DFT results

We ran CCSD(T)//ωB97X-D3(BJ) on gas-phase CO⁺ formation via e⁻ + Ir(CO)2(NO) → Ir(CO)(NO) + CO⁺ + 2e⁻ (remark: not checked against measurements; some of this molecule's thresholds have a large triples correction) and found that its thermochemical threshold E_th(0 K) is 15.42 eV.